{"compound": "orthorhombic NbAu", "space_group": "Cmme", "method": "DFT (r2SCAN)", "ρ [g cm⁻³]": 13.63, "energy above the convex hull of competing phases [meV atom⁻¹]": 41, "cohesive energy (E_coh) [eV per atom]": 5.07, "N(EF) [per eV per atom]": 0.63}
{"compound": "cubic IrSn2", "space_group": "Fm-3m", "method": "DFT (r2SCAN)", "ρ [g cm⁻³]": 11.06, "energy above the convex hull of competing phases [meV atom⁻¹]": -45, "cohesive energy (E_coh) [eV per atom]": 4.85, "N(EF) [per eV per atom]": 0.40}
{"compound": "L10 PdZn", "space_group": "P4/mmm", "method": "r2SCAN+rVV10", "ρ [g cm⁻³]": 10.35, "energy above the convex hull of competing phases [meV atom⁻¹]": -70, "cohesive energy (E_coh) [eV per atom]": 3.65, "N(EF) [per eV per atom]": 0.20}
{"compound": "tetragonal Mg2HgZnS4", "space_group": "I-42m", "method": "r2SCAN+rVV10", "ρ [g cm⁻³]": 4.12, "energy above the convex hull of competing phases [meV atom⁻¹]": 46, "cohesive energy (E_coh) [eV per atom]": 3.40}
{"compound": "orthorhombic MnCoAl5", "space_group": "Cmcm", "method": "DFT (PBEsol)", "ρ [g cm⁻³]": 4.30, "energy above the convex hull of competing phases [meV atom⁻¹]": 19, "N(EF) [per eV per atom]": 0.44}
{"compound": "PuNi3-type ThFe3", "space_group": "R-3m", "method": "DFT (r2SCAN)", "ρ [g cm⁻³]": 10.13, "energy above the convex hull of competing phases [meV atom⁻¹]": 54, "cohesive energy (E_coh) [eV per atom]": 4.93, "N(EF) [per eV per atom]": 0.91}
{"compound": "Gd3TcO7", "space_group": "Amm2", "method": "DFT (r2SCAN)", "ρ [g cm⁻³]": 7.72, "cohesive energy (E_coh) [eV per atom]": 6.58}
{"compound": "rhombohedral Cr2Rh2C", "space_group": "R-3m", "method": "DFT (r2SCAN)", "ρ [g cm⁻³]": 9.43, "energy above the convex hull of competing phases [meV atom⁻¹]": 90, "cohesive energy (E_coh) [eV per atom]": 5.12, "N(EF) [per eV per atom]": 0.72}